We ran r2SCAN-L on a neutral silver monovacancy (site 1 of 7) in AuAg14Bi (Amm2, No. 38) (32-atom supercell, referenced to the pure elements) (remark: doubtful: it includes the strain energy of another functional's geometry) and found that its defect formation energy is 0.7 eV.
We ran PET-OMat-S (machine-learned potential) on a neutral sulfur monovacancy in defect chalcopyrite HgAl2S4 (35-atom supercell, referenced to the pure elements) and found that its defect formation energy is 2.2 eV.
When a neutral niobium monovacancy (next to 1 Al, 7 Mo and 6 Nb) in Nb6Mo5Al (C2/m, No. 12) (24-atom supercell, referenced to the pure elements) is calculated with DFT-r2SCAN, the defect formation energy is 4.4 eV.
When a neutral Al vacancy in MnAlB (C2/m) (36-atom cell, from the pure elements) is calculated with DFT-HSE06 (remark: doubtful: it includes the strain energy of another functional's geometry), the defect formation energy is 3.0 eV.
We ran DFT-PBEsol on neutral antisite lead on the selenium sublattice in ordered PbSe0.5Te0.5 (P4/nmm, No. 129) (32-atom supercell, referenced to the pure elements) (remark: doubtful) and found that its defect formation energy is 2.5 eV.
We ran DFT-PBEsol on neutral hydrogen in an interstitial position in Hf5Al11 (P4mm, No. 99) (hafnium-rich, 32 atoms/cell) and found that its defect formation energy is 0.0 eV.
We ran SevenNet-l3i5 (machine-learned potential) on a neutral O interstitial in BaAu2O2 (I41/amd) (30-atom cell, from the pure elements) and found that its defect formation energy is 0.3 eV.
We ran DFT-PBEsol on a neutral O vacancy (site 1 of 2) in Ba6NO3F2 (C2/m) (36-atom cell, from the pure elements) and found that its defect formation energy is 6.0 eV.
When neutral hydrogen in an interstitial position in La3Ti4O12 (Amm2, No. 38) (38-atom supercell, referenced to the pure elements) is calculated with DFT-r2SCAN, the defect formation energy is 0.5 eV.
We ran MACE-MPA-0 (machine-learned potential) on neutral antisite nickel on the copper sublattice in NiAgCu2 (P4/mmm, No. 123) (32-atom supercell, referenced to the pure elements) (remark: doubtful: it relaxed to a cell whose proportions differ from the given one's by over 8%) and found that its defect formation energy is 0.2 eV.
When neutral antisite gallium on the nitrogen sublattice (next to 1 B) in Ga2BN3 (Imm2, No. 44) (30-atom supercell, referenced to the pure elements) is calculated with r2SCAN+D3(BJ) (remark: doubtful: it includes the strain energy of another functional's geometry), the defect formation energy is 7.2 eV.
When a neutral oxygen monovacancy in LaPbSbO6 (P312, No. 149) (27-atom supercell, referenced to the pure elements) is calculated with DFT-PBEsol, the defect formation energy is 2.5 eV.
When neutral oxygen in an interstitial position in Co7NiB8 (Pm, No. 6) (32-atom supercell, referenced to the pure elements) is calculated with DFT-HSE06 (remark: doubtful: it includes the strain energy of another functional's geometry), the defect formation energy is 3.7 eV.
We ran DFT-HSE06 on neutral hydrogen in an interstitial position in Y3PtGa3 (P-1, No. 2) (28-atom supercell, referenced to the pure elements) (remark: doubtful: it includes the strain energy of another functional's geometry) and found that its defect formation energy is -0.6 eV.
When a neutral rhodium monovacancy (14-fold site) in YRh4Ga2Al (R-3m, No. 166) (32-atom supercell, referenced to the pure elements) is calculated with SOGGA (remark: doubtful: it includes the strain energy of another functional's geometry), the defect formation energy is 2.3 eV.
We ran PET-OMAD-S (machine-learned potential) on a neutral Ga-on-Ag antisite in Mg6Ag2Ga (P-3m1) (36-atom cell, from the pure elements) and found that its defect formation energy is 0.2 eV.